First-principles data

formula  case  theory  remark  result
organosilica glass (SiCOH) with equimolar CH3 and Si (model composition Si22C22O33H66)  reaction Si-CH3 + CH3OH → Si-OCH3 + CH4 of one molecule with one Si-CH3 bond, at one 1.85 Å bond picked for a low product, with the attacked Si bonded to 3 O and 1 C, and the leaving C to 3 H and 1 Si at angles of 111°, 111° and 112° to the bond, with the molecule beside it, before it reacts  r2SCAN+rVV10  the glass is a bond-switching model  QTAIM charge of the attacked Si center 3.16 e; QTAIM charge of the leaving C atom -0.84 e; AIM charge on the oxygen atom from the reactant molecule -1.18 e; Bader charge of the transferred hydrogen 0.61 e
Si40O40N18C10H14 model of amorphous SiOCN with 11 at.% hydrogen  reaction Si-O + H2S → Si-SH + H-O of one molecule with one Si-O bond, at one 1.68 Å bond picked for a low product, with the attacked Si bonded to 2 O, 1 N and 1 C, and the leaving O to 2 Si at an angle of 153° to the bond, at the transition state  r2SCAN+rVV10  the glass is a bond-switching model  QTAIM charge of the attacked Si center 2.80 e; QTAIM charge of the leaving O atom -1.51 e; AIM charge on the sulfur atom from the reactant molecule -0.47 e; Bader charge of the transferred hydrogen 0.56 e
amorphous phase of TiSi2O6  reaction Si-O + NH3 → Si-NH2 + H-O of one molecule with one Si-O bond, Si–O bond length 1.6 Å (typical), attacked Si with 4 O neighbours, leaving O with 1 Si and 2 Ti neighbours at 100° and 151° to the bond, molecule absent  r2SCAN+rVV10  a learned potential made the glass  QTAIM charge of the attacked Si center 3.24 e; QTAIM charge of the leaving O atom -1.49 e
silicon-rich amorphous SiN:H containing 13 at.% hydrogen (modeled as Si52N56H16)  reaction Si-Si + NH3 → Si-NH2 + H-Si of one molecule with one Si-Si bond, at one 2.37 Å bond picked for a low product, with the attacked Si bonded to 3 N and 1 Si, and the leaving Si to 3 N and 1 Si at angles of 98°, 98° and 117° to the bond, in the product  r2SCAN+rVV10  the glass is a bond-switching model  QTAIM charge of the attacked Si center 3.09 e; QTAIM charge of the leaving Si atom 2.96 e; AIM charge on the nitrogen atom from the reactant molecule -1.62 e; Bader charge of the transferred hydrogen -0.66 e
a-SiOC (9 at.% C, H-free, Si42C10O64 supercell)  reaction Si-C + HCl → Si-Cl + H-C of one molecule with one Si-C bond, at one 1.89 Å bond picked as typical, with the attacked Si bonded to 2 O and 2 C, and the leaving C to 4 Si at angles of 84°, 103° and 112° to the bond, at the transition state  r2SCAN+rVV10  the glass is a bond-switching model; other bonds change too  QTAIM charge of the attacked Si center 3.02 e; QTAIM charge of the leaving C atom -2.24 e; AIM charge on the chlorine atom from the reactant molecule -0.64 e; Bader charge of the transferred hydrogen 0.09 e
hydrogenated amorphous SiCN with 21 atomic percent hydrogen (simulated as Si46N32C26H28)  reaction Si-H + H2 → Si-H + H2 of one molecule with one Si-H bond, at one 1.49 Å bond picked as typical, with the attacked Si bonded to 1 H, 2 N and 1 C, and the leaving H to 1 Si, at the transition state  r2SCAN+rVV10  the glass is a bond-switching model; other bonds change too  QTAIM charge of the attacked Si center 2.97 e; QTAIM charge of the leaving H atom -0.35 e; QTAIM charge of the molecule's attacking H atom -0.49 e; Bader charge of the transferred hydrogen 0.07 e
amorphous phase of La2Si2O7  reaction Si-O + NH3 → Si-NH2 + H-O of one molecule with one Si-O bond, at one 1.63 Å bond picked for a low transition state, with the attacked Si bonded to 4 O, and the leaving O to 1 Si and 2 La at angles of 100° and 130° to the bond, before the molecule comes  r2SCAN+rVV10  a learned potential made the glass  QTAIM charge of the attacked Si center 3.22 e; QTAIM charge of the leaving O atom -1.53 e
Si30B8O72 glass (a borosilicate with cation ratio B:Si = 4:15)  reaction Si-O + NH3 → Si-NH2 + H-O of one molecule with one Si-O bond, reacted configuration for one typical 1.61 Å bond, starting first shell of attacked Si: 4 O, of departing O: 2 Si, starting angle at O 153°  r2SCAN+rVV10  the glass is a bond-switching model  QTAIM charge of the attacked Si center 3.23 e; QTAIM charge of the leaving O atom -1.51 e; AIM charge on the nitrogen atom from the reactant molecule -1.63 e; Bader charge of the transferred hydrogen 0.65 e
amorphous phase of Y2Si2O7  reaction Si-O + NH3 → Si-NH2 + H-O of one molecule with one Si-O bond, at one 1.61 Å bond picked for a low transition state, with the attacked Si bonded to 4 O, and the leaving O to 1 Si and 2 Y at angles of 120° and 130° to the bond, at the transition state  r2SCAN+rVV10  a learned potential made the glass; other bonds change too; the attacked bond doesn't fully break; a higher saddle may lie on the way  QTAIM charge of the attacked Si center 3.20 e; QTAIM charge of the leaving O atom -1.45 e; AIM charge on the nitrogen atom from the reactant molecule -1.50 e; Bader charge of the transferred hydrogen 0.63 e